DFT results

Sc5Al [Cmmm], (001) surface, ending in 3 Sc over Sc2Al and, on the other side, ending in Sc2Al over 3 Sc | r2SCAN | average surface energy 1.25 J/m^2 | mean surface stress (fxx + fyy)/2 (tension positive) 1.1 N/m
Tl7Ag36Te22 [Fm-3m], silver–thallium anti-site defect pair, charge: 0 | r2SCAN+rVV10 | total energy change on exchanging the positions of two nearby atoms 1.29 eV
BiSiTe3 [R-3] | r2SCAN+rVV10 with HSE06 band edges | p-type Fermi-level pinning energy relative to the valence band maximum -0.35 eV
Sr3(BO3)As [P63/mmc], (0001) surface plane, terminated by half a layer of As over Sr, from the bulk band edges | r2SCAN | ionisation energy 5.58 eV
MgCd3S4 [P-43m], In substituting for Cd, under the most favorable growth conditions for the defect | r2SCAN+rVV10 with HSE06 band edges | defect formation energy at the valence band maximum (q = +1) -1.83 eV | defect formation energy at the valence band maximum (q = 0) 0.82 eV | defect formation energy at the valence band maximum (q = -1) 4.18 eV
RbBiCr4O14 [P21/c], Bi-on-Rb antisite defect | r2SCAN with HSE06 band edges (remark: further charges may be stable) | transition level ε(2+/+) measured from the VBM 2.21 eV | transition level ε(2+/+) measured down from the CBM 1.21 eV
SrGa2Se4 [Cccm], (011) surface plane, terminated by 2 Se over Ga, from the bulk band edges | HSE06 | electron affinity χ 3.76 eV
GdV2Al20 [Fd-3m], (100) surface plane, terminated by Gd (out of GdAl4) over 4 Al | r2SCAN | work function 3.76 eV